First-principles data

the conversion of adsorbed NH3 to adsorbed NH2 plus adsorbed hydrogen on Ru(0001) covered beforehand by 1.3 COD per nm² (1.59 nm² cell, cod: 1,5-cyclooctadiene) was studied in rev-vdW-DF2 (remark: this method missed its lab check on clean surfaces' barriers), where its transition-state energy relative to the adsorbed reactant equals 1.20 eV and its reverse activation barrier from the separately adsorbed products equals 1.45 eV.
F transfer from adsorbed Al(CH3CH(CH2)CH3)2F to the Al-terminated NiAl(100) surface to leave adsorbed Al(CH3CH(CH2)CH3)2 was studied in RPBE//rev-vdW-DF2, where its transition-state energy relative to the adsorbed reactant equals 0.40 eV and its transition-state energy referenced to the vapor-phase reactant equals -0.55 eV.